Calculated properties

## triclinic Co2Tl3Br8 [#2]
hybrid DFT (HSE06) results
max. abs. magnetic moment per Co atom (within atomic spheres): 2.54 μ_B

## tetragonal RuCoCaC2 [#119]
DFT (r2SCAN) results
interband part of Im ε(ω) at a photon energy of 0.5 eV: 8.5
interband part of Im ε(ω) at a photon energy of 0.75 eV: 19
interband part of Im ε(ω) at a photon energy of 1 eV: 13
interband part of Im ε(ω) at a photon energy of 1.25 eV: 14
interband part of Im ε(ω) at a photon energy of 1.5 eV: 15
interband part of Im ε(ω) at a photon energy of 2 eV: 12

## Ba2CaWO6 [C2/m]
r2SCAN shifted to the HSE06 gap results
refractive index extrapolated to infinite wavelength: 2.05
ε_inf: 4.20
refractive index at 589 nm: 2.10
double refraction at long wavelengths: 0.007
Δn(589 nm): 0.007
reciprocal dispersive power: 28

## orthorhombic Li(NH3)BH4 (monoammine lithium borohydride) [#62]
hybrid DFT (HSE06) results
computed electronic band gap: 7.38 eV

## trigonal BiSb2 [#164]
r2SCAN+rVV10 results
interband part of Im ε(ω) at a photon energy of 0.5 eV: 88
interband part of Im ε(ω) at a photon energy of 0.75 eV: 71
interband part of Im ε(ω) at a photon energy of 1 eV: 64
interband part of Im ε(ω) at a photon energy of 1.25 eV: 63
interband part of Im ε(ω) at a photon energy of 1.5 eV: 58
interband part of Im ε(ω) at a photon energy of 2 eV: 45

## tetragonal CuMgLaSi2 [#119]
DFT (r2SCAN) results
bulk modulus: 86 GPa

## cubic SnY2S4 [#227]
r2SCAN+rVV10 results
m_e*: 0.61 m_e

## Ge2WF8 [P-1]
r2SCAN+U+rVV10 results
44 component of the elastic stiffness tensor in Voigt notation: 32.7 GPa
55 component of the elastic stiffness tensor in Voigt notation: 9.2 GPa
66 component of the elastic stiffness tensor in Voigt notation: 9.0 GPa
14 component of the elastic stiffness tensor in Voigt notation: 0.9 GPa
15 component of the elastic stiffness tensor in Voigt notation: 2.5 GPa
16 component of the elastic stiffness tensor in Voigt notation: -6.7 GPa

## tetragonal Mo4Zr [#87]
DFT (r2SCAN) results
plasma energy: 6.40 eV
Fermi velocity v_F (rms): 7.02 ×10⁵ m/s
interconnect figure of merit ρλ: 8.86 ×10⁻¹⁶ Ω m²
minimum plasma energy ħω_p: 6.11 eV
maximum plasma energy ħω_p: 6.95 eV
resistivity scaling figure of merit ρλ for the best axis: 7.53 ×10⁻¹⁶ Ω m²

## orthorhombic Pd3CeCs2S6 [#69]
r2SCAN+rVV10 results
average Cs Bader charge: 0.83 e
average Ce Bader charge: 1.90 e
average Pd Bader charge: 0.29 e
average S Bader charge: -0.74 e

## orthorhombic BiMg14Ca [#38]
DFT (r2SCAN) results
bismuth 6s occupation number per atom: 1.9
bismuth 6s band centre (filled states only, Fermi level at zero): -11.42 eV
bismuth 6p occupation number per atom: 4.7
bismuth 6p band centre (filled states only, Fermi level at zero): -3.10 eV

## triclinic C4H3BrO4 [#2]
r2SCAN+rVV10 results
mean C Bader volume: 7.5 Å^3
mean H Bader volume: 2.9 Å^3
mean O Bader volume: 16.1 Å^3
mean Br Bader volume: 33.0 Å^3

## orthorhombic Sn4SrSe5 [#71]
r2SCAN+rVV10 results
mean Sr Bader volume: 19.1 Å^3
mean Sn Bader volume: 24.0 Å^3
mean Se Bader volume: 32.4 Å^3

## rhombohedral Cr3V4 [#166]
DFT (r2SCAN) results
Fermi-level density of states: 0.93 per eV per atom

## triclinic U2I6Br [#1]
hybrid DFT (HSE06) results
computed electronic band gap: 0.69 eV

## hexagonal SnPtPd [#194]
DFT (r2SCAN) results
free-carrier plasma energy without interband screening: 6.75 eV
smallest principal Drude plasma energy ħω_p: 5.56 eV
lowest bulk plasmon energy: 15.93 eV
−ε_1/ε_2 at 633 nm: 0.37
opaque-surface solar absorptance α_sol: 37 %
VLT (10 nm film): 34 %

## monoclinic Pd2Ca3Sr [#12]
r2SCAN+rVV10 results
interband part of Im ε(ω) at a photon energy of 3 eV: 4.4
interband part of Im ε(ω) at a photon energy of 5 eV: 2.8

## orthorhombic ZnPt2Y2 [#71]
DFT (r2SCAN) results
(ρλ)_max (worst transport axis): 32.1 ×10⁻¹⁶ Ω m²

## orthorhombic Au5Pd2V [#55]
DFT (r2SCAN) results
closest Pd–Au contact distance: 2.79 Å
closest V–Au contact distance: 2.80 Å

## tetragonal Zn2Mg9Sr [#141]
DFT (r2SCAN) results
rigidity modulus: 31.3 GPa
Young's modulus (Y): 74.3 GPa
negative ratio of transverse to axial strain: 0.19
volumetric mass density: 2.63 g/cc
bulk modulus B: 39.6 GPa
Ranganathan–Ostoja-Starzewski anisotropy index: 0.00

## cubic MnSrNaH6 [#216]
DFT (r2SCAN) results
mean Na Bader volume: 9.5 Å^3
mean Sr Bader volume: 18.4 Å^3
mean Mn Bader volume: 11.1 Å^3
mean H Bader volume: 10.4 Å^3

## KLiPaSe3 [P21/m]
r2SCAN+rVV10 results
occupied Se 4p band center relative to the valence band maximum: -2.91 eV

## tetragonal RuV2Ta3 [#123]
DFT (r2SCAN) results
real part ε_1 of the complex permittivity for 633 nm light: -0.46
imaginary part of the dielectric function at 633 nm: 25

## Mg2TiTa2O8 [C2/c]
r2SCAN+U results
average Mg Bader charge: 1.76 e
average Ti Bader charge: 1.70 e
average Ta Bader charge: 2.96 e
average O Bader charge: -1.39 e